First-principles data

## trigonal platinum disulfide (space group P-3m1), under uniaxial strain of -1% in the [11-20] direction
MACE-MPA-0+D3(BJ) (machine-learned potential) results
remark: doubtful: it relaxed to a cell whose proportions differ from the given one's by over 8%
energy relative to the unstrained cell: 0.728 meV/atom
uniaxial stress, positive in tension: -1.268 GPa

## tetragonal Cs2SnPbCl6 (space group P4/mmm), +1% isotropic strain within the (001) plane
PET-MAD-S 1.6+D3(BJ) (machine-learned potential) results
energy relative to the unstrained cell: 1.294 meV/atom
mean in-plane stress, positive in tension: 0.575 GPa

## tetragonal MgAlCH (space group P4/mmm), under uniaxial strain of +1.5% in the [110] direction
SevenNet-0 (machine-learned potential) results
energy relative to the unstrained cell: 1.869 meV/atom
uniaxial stress, positive in tension: 4.084 GPa

## zeta-dimanganese nitride, under uniaxial strain of +2.4% in the [001] direction
PET-OMat-S (machine-learned potential) results
energy relative to the unstrained cell: 3.569 meV/atom
uniaxial stress, positive in tension: 4.980 GPa

## orthorhombic WCr3O8 (space group Cmmm), +0.8% isotropic strain within the (001) plane
MACE-MPA-0 (machine-learned potential) results
energy relative to the unstrained cell: 1.326 meV/atom
mean in-plane stress, positive in tension: 2.444 GPa

## orthorhombic tridymite (SiO2) (space group C2221), -1.2% uniaxial strain along [100]
non-SCC DFTB (tight binding) results
energy relative to the unstrained cell: 0.292 meV/atom
uniaxial stress, positive in tension: -0.560 GPa

## tetragonal Ba2ZrPbO6 (space group P4/mmm), uniaxial strain ∥ [001]: +3%, transverse dimensions constant
PET-OMAD-S+D3(BJ) (machine-learned potential) results
energy relative to the unstrained cell: 10.23 meV/atom
uniaxial stress, positive in tension: 6.936 GPa

## CdZnSe2 (space group R3m), +2% biaxial strain in the (0001) plane, other dimensions held
PBE+D3(BJ) results
energy relative to the unstrained cell: 7.200 meV/atom
mean in-plane stress, positive in tension: 2.294 GPa

## cubic cesium silver antimony chloride, +3% isotropic strain within the (001) plane
PET-OMat-S (machine-learned potential) results
energy relative to the unstrained cell: 4.056 meV/atom
mean in-plane stress, positive in tension: 0.651 GPa

## wurtzite aluminum phosphide, uniaxial strain ∥ [1-100]: +3%, transverse dimensions constant
GFN1-xTB (tight binding) results
energy relative to the unstrained cell: 7.006 meV/atom
uniaxial stress, positive in tension: 3.375 GPa

## monoclinic CuGaSSe (space group Cc), +1.5% isotropic strain within the (001) plane
DFT-PBE results
energy relative to the unstrained cell: 2.415 meV/atom
mean in-plane stress, positive in tension: 1.224 GPa

## monoclinic ordered Hf0.5Zr0.5O2 (space group Pc), -1.5% isotropic strain within the (001) plane
rVV10 results
energy relative to the unstrained cell: 7.668 meV/atom
mean in-plane stress, positive in tension: -6.778 GPa

## wurtzite BeO (space group P63mc), +2.4% biaxial strain in the (0001) plane
SevenNet-l3i5+D3(BJ) (machine-learned potential) results
energy relative to the unstrained cell: 11.82 meV/atom
mean in-plane stress, positive in tension: 11.03 GPa

## chalcopyrite copper indium diselenide (space group I-42d), under biaxial strain of +2.4% in the (100) plane, other dimensions fixed
PET-OMat-S (machine-learned potential) results
energy relative to the unstrained cell: 9.909 meV/atom
mean in-plane stress, positive in tension: 2.471 GPa

## tetragonal Fe2CoNi (space group P4mm), uniaxial strain ∥ [100]: +1.5%, transverse dimensions constant
MACE-MPA-0 (machine-learned potential) results
energy relative to the unstrained cell: 1.994 meV/atom
uniaxial stress, positive in tension: 3.647 GPa

## orthorhombic MnCoNi6 (space group Pmm2), uniaxial strain ∥ [001]: +4.5%, transverse dimensions constant
MEAM (force field) results
energy relative to the unstrained cell: 19.52 meV/atom
uniaxial stress, positive in tension: 11.69 GPa

## Pd4Se3S5 (space group R3), +2% biaxial strain in the (10-10) plane
DFT (r2SCAN) results
energy relative to the unstrained cell: 3.333 meV/atom
mean in-plane stress, positive in tension: 1.671 GPa

## trigonal ordered MoS0.5Se1.5 (space group P3m1), +1.5% isotropic strain within the (0001) plane
DFT (LDA) results
energy relative to the unstrained cell: 6.230 meV/atom
mean in-plane stress, positive in tension: 3.584 GPa

## tetragonal ordered Ge0.5Si2.5N4 (space group I-4), +4.5% isotropic strain within the (100) plane
DFT (r2SCAN) results
energy relative to the unstrained cell: 47.68 meV/atom
mean in-plane stress, positive in tension: 17.26 GPa

## trigonal Zn3S2Se (space group P3m1), -1.5% isotropic strain within the (0001) plane
Stillinger-Weber (force field) results
energy relative to the unstrained cell: 3.993 meV/atom
mean in-plane stress, positive in tension: -2.112 GPa

## monoclinic ordered Ta0.25Nb0.75P (space group C2), +3% isotropic strain within the (010) plane
DFT-PBEsol results
energy relative to the unstrained cell: 32.73 meV/atom
mean in-plane stress, positive in tension: 11.33 GPa

## orthorhombic GeSi2O6 (space group C222), -1.5% isotropic strain within the (001) plane
SevenNet-0 (machine-learned potential) results
energy relative to the unstrained cell: 2.466 meV/atom
mean in-plane stress, positive in tension: -1.754 GPa

## beta′-AuZn, under biaxial strain of -3.6% in the (001) plane, other dimensions fixed
SevenNet-0 (machine-learned potential) results
energy relative to the unstrained cell: 31.92 meV/atom
mean in-plane stress, positive in tension: -9.538 GPa

## rhombohedral ordered InP0.75As0.25 (space group R3m), under biaxial strain of +2% in the (0001) plane, other dimensions fixed
DFT-PBEsol results
energy relative to the unstrained cell: 9.474 meV/atom
mean in-plane stress, positive in tension: 2.797 GPa

## rhombohedral Li2IrReO6 (space group R3), +2% isotropic strain within the (0001) plane
SevenNet-0 (machine-learned potential) results
energy relative to the unstrained cell: 4.315 meV/atom
mean in-plane stress, positive in tension: 3.332 GPa

## rhombohedral CoNi2Cu2 (space group R3m), under biaxial strain of -1.5% in the (0001) plane, other dimensions fixed
MACE-MPA-0 (machine-learned potential) results
energy relative to the unstrained cell: 7.068 meV/atom
mean in-plane stress, positive in tension: -7.022 GPa

## rhombohedral NiCu3 (space group R-3m), -1% isotropic strain within the (0001) plane
MEAM (force field) results
energy relative to the unstrained cell: 2.368 meV/atom
mean in-plane stress, positive in tension: -3.383 GPa

## GeSe, sheet, +2% uniaxial strain in its plane, at right angles to a shortest lattice vector, other dimensions held
PET-OMAD-S (machine-learned potential) results
energy relative to the unstrained cell: 1.448 meV/atom
uniaxial stress, positive in tension: 0.552 N/m

## hexagonal zinc telluride (space group P6_3mc), -0.5% isotropic strain within the (0001) plane
PBE+D3(BJ) results
energy relative to the unstrained cell: 0.476 meV/atom
mean in-plane stress, positive in tension: -0.477 GPa

## wurtzite GaP (space group P63mc), -0.8% uniaxial strain along [0001]
BLYP+D3 results
energy relative to the unstrained cell: 0.793 meV/atom
uniaxial stress, positive in tension: -1.488 GPa

## tetragonal ordered Sr0.5Ca0.5FeO3 (space group P4/mmm), +1.5% isotropic strain within the (100) plane
DFT-PBE results
remark: doubtful
energy relative to the unstrained cell: 3.147 meV/atom

## tetragonal HfSiS (space group P4/nmm), +1% isotropic strain within the (001) plane
DFT-PBEsol results
energy relative to the unstrained cell: 3.165 meV/atom
mean in-plane stress, positive in tension: 3.088 GPa